First-principles data

SrTiO3 crystallized in a perovskite lattice, fully strained (001)-oriented film on LaNiO3, I4cm symmetry, pseudocubic axes a ≤ b | r²SCAN+rVV10 (remark: not checked against measurements; the cell is polar, so this may be a frozen ferroelectric's response; omits the quantum motion that keeps real SrTiO3 non-polar) | P_ion (formal charges): 17.2 μC/cm2